CaMnF6 (space group Fm-3m)
functional: r2SCAN+U shifted to the HSE06 gap
refractive index n (λ → ∞): 1.47
electronic part of the relative permittivity (ε_el): 2.17
real refractive index (589 nm): 1.49
Abbe number V_d: 39
direct optical absorption onset E_onset at 1 μm⁻¹: 6.36 eV
computed absorption onset energy minus bandgap: 0.85 eV

triclinic C15H10ClFO2S (space group #2)
functional: r2SCAN+rVV10 shifted to the HSE06 gap
refractive index n (λ → ∞): 1.90
electronic part of the relative permittivity (ε_el): 3.61
real refractive index (589 nm): 2.00
birefringence in the long-wavelength limit: 0.596
birefringence value (Δn) at λ = 589 nm: 0.765
Abbe number V_d: 10

Rb3CaMn2Br9 (space group P-3m1)
functional: r2SCAN+U+rVV10 shifted to the HSE06 gap
refractive index n (λ → ∞): 1.80
electronic part of the relative permittivity (ε_el): 3.25
real refractive index (589 nm): 1.84
birefringence in the long-wavelength limit: 0.000
birefringence value (Δn) at λ = 589 nm: 0.000
Abbe number V_d: 29

hexagonal ZnMoN2 (space group #186)
functional: r2SCAN shifted to the HSE06 gap
refractive index n (λ → ∞): 3.42
electronic part of the relative permittivity (ε_el): 11.7
real refractive index (589 nm): 4.05
birefringence in the long-wavelength limit: 0.390
birefringence value (Δn) at λ = 589 nm: 0.688
direct optical absorption onset E_onset at 1 μm⁻¹: 2.05 eV